Simulation summary

crystal & space group & case & functional & result \\
\hline
K2AlH5 & #123 & - & PBEsol+D3(BJ) & m_h* (harmonic average over directions) 0.758 m0 \\
Br & #69 & at 2 GPa & rVV10 & calculated VBM–CBM gap 0.0 eV \\